Simulation summary

[PBE+D3(BJ)] ZrSnSe4 (#10), isolated sheet, number of layers: 1: cleavage energy = 0.39 J/m²
[SevenNet-0 (machine-learned potential)] AlYO3 (#156): formation energy = -3.02 eV per atom [lab value: AlYO3 (perovskite, Pnma): formation enthalpy -1813.4 kJ/mol (298 K)]
[PBE] HfZr3Al12 (#38): formation energy = -0.47 eV per atom
[PBE+D3(BJ)] NbWTe4 (#8), isolated sheet, number of layers: 1: mean distance to the nearest neighbour = 2.738 Å, height between the outermost atoms = 3.856 Å, lattice constant a = 3.537 Å, lattice constant b = 6.132 Å
[r2SCAN+rVV10] SnGeSSe (#160), (11-20) surface plane, 8.0 Å slab: electron affinity = 3.88 eV
[LDA] NaZnSb (#129), (100) surface plane, 6.6 Å slab: surface energy = 0.61 J/m²
[PBEsol] MnFeNi6 (#123), Li_Ni (next to 4 Mn and 8 Ni), doped with 16.7% lithium and biaxially strained by -2% in the (001) plane: lattice constant a = 3.429 Å, lattice constant c = 7.170 Å, mean distance from the doped site to its 12 nearest neighbours = 2.481 Å, change in volume per atom = 0.157 %
[LDA] GeSb2SeTe3, isolated sheet (remark: doubtful): electron affinity = 4.41 eV